DFT results

compound; case; functional; remark; result
Al segregated at the Σ5 (310)[001] symmetric tilt grain boundary in fcc Cu; one solute per 0.81 nm² of boundary area; DFT-PBEsol; only its sign in r2SCAN was checked against measurements; Rice-Wang change in work of separation per solute atom, solute at its most stable site on either fracture surface (negative if embrittling) 0.15 eV
Al at the [0001] Σ13 (31-40) symmetric tilt grain boundary in hcp Ru; one solute per 0.83 nm² of boundary area; RPBE; "only its sign in r2SCAN was checked against measurements; the host has moments that may be an artifact"; Rice-Wang change in work of separation per solute atom, solute at its most stable site on either fracture surface (negative if embrittling) -0.59 eV
interfacial Th in the Ir(111)/Ti-TiN(111) coincidence interface (Ti-terminated TiN); one impurity atom per 1.02 nm², near-coincidence match of 16:13 surface cells, in-plane rotation 13.9°, misfit accommodated by straining TiN 0.8% and 0.8%; DFT (r2SCAN); "this method missed its lab check; an idealized interface, with no sites tried inside the TiN; the conductor would break within itself first"; "change in Griffith work of interfacial separation per solute atom (Rice-Wang, negative if embrittling), solute on the iridium fracture surface -3.79 eV; solute-induced change in work of separation, with the solute on the Ir side after fracture -0.59 J/m2"
Cl segregated at the Σ5 (310)[001] symmetric tilt grain boundary in bcc Mo; one solute per 0.78 nm² of boundary area; DFT-PBEsol; only its sign in r2SCAN was checked against measurements; Δ(2γ_int) per solute atom in the Rice-Wang model, solute in the as-cleaved position (negative = embrittling) -4.03 eV
Sb substituting for Si at the coincidence interface of C54 TiSi2(001) with Ru(0001); 1 solute atom per 0.79 nm², 1:3 surface cell match, 29.9° rotation, Ru strained by 2% and 1.4%, a < b < c setting; DFT-PBEsol; "the same calculation in r2SCAN missed its lab check; an idealized interface, with no sites tried inside the Ru; the conductor would break within itself first"; Rice-Wang change in cleavage work per impurity atom (negative when embrittling), impurity left on the TiSi2 side of the cleaved interface -1.31 eV
H in an interstice of the coincidence-type interphase boundary between (110)-oriented tetragonal MoSi2 and (0001)-oriented, Ta-terminated WC-type TaN; one impurity atom per 0.71 nm², near-coincidence match of 4:9 surface cells, in-plane rotation 0.1°, misfit accommodated by straining TaN 2.8% and 2.5%; DFT-PBEsol; "the same calculation in r2SCAN missed its lab check; an idealized interface, with no sites tried inside the TaN; the conductor would break within itself first"; Rice-Wang change in cleavage work per impurity atom (negative when embrittling), impurity left on the TaN side of the cleaved interface -1.54 eV
B at the Σ5 (001) twist grain boundary in fcc Rh; one solute atom per 0.72 nm²; DFT (r2SCAN); only its sign was checked against measurements; "Rice-Wang change in work of separation per solute atom, solute at its most stable site on either fracture surface (negative if embrittling) -0.31 eV; areal change in separation energy caused by the solute, for the most favorable site on either fracture surface -0.07 J/m2"
Ti at the Cu(111)/Ti-terminated TiN(111) coincidence interface; one impurity atom per 0.66 nm², near-coincidence match of 4:3 surface cells, in-plane rotation 30°, misfit accommodated by straining TiN -2.4% and -2.4%; RPBE; "the same calculation in r2SCAN missed its lab check; an idealized interface, with no sites tried inside the TiN; the conductor would break within itself first"; Rice-Wang change in cleavage work per impurity atom (negative when embrittling), impurity left on the TiN side of the cleaved interface 0.87 eV
tin substituted for copper at the (101)[010] symmetrical tilt grain boundary in theta-CuAl2; one solute per 0.92 nm² of boundary area; DFT (r2SCAN); "not checked against measurements; a lower structure of the clean boundary exists"; "Rice-Wang change in work of separation per solute atom, solute at its most stable site on either fracture surface (negative if embrittling) -1.79 eV; areal change in separation energy caused by the solute, for the most favorable site on either fracture surface -0.31 J/m2; solute segregation energy to the free surface of CuAl2, substitutional bulk reference, most favourable site on either fracture surface (negative favours segregation) -2.24 eV"
Ag substituting for Sc at the Σ5 (210)[001] symmetric tilt grain boundary in L12 Al3Sc; one solute atom per 1.12 nm²; DFT (r2SCAN); not checked against measurements; "Δ(2γ_int) per solute atom in the Rice-Wang model, solute in the as-cleaved position (negative = embrittling) -0.03 eV; work of separation with solute minus that without, per area (solute not moved to another surface site after cleavage) 0.00 J/m2; ΔE_seg,surf vs substitutional site in bulk Al3Sc, as-cleaved solute position, negative if bound -1.09 eV"
interstitial H at the Σ7 (321)[-111] symmetric tilt grain boundary in CsCl-type NiAl; one solute atom per 0.92 nm²; DFT (r2SCAN); not checked against measurements; "Rice-Wang change in work of separation per solute atom, solute at its most stable site on either fracture surface (negative if embrittling) -0.74 eV; areal change in separation energy caused by the solute, for the most favorable site on either fracture surface -0.13 J/m2; E_seg^FS (interstitial in bulk NiAl → lowest-energy site on either fracture surface, negative = bound) -1.28 eV"
F segregated at the Σ5 (310)[001] symmetric tilt grain boundary in fcc Ir; one solute per 0.94 nm² of boundary area; RPBE; "only its sign in r2SCAN was checked against measurements; a lower, rearranged form isn't counted"; Δ(2γ_int) per solute atom in the Rice-Wang model, solute in the as-cleaved position (negative = embrittling) -2.34 eV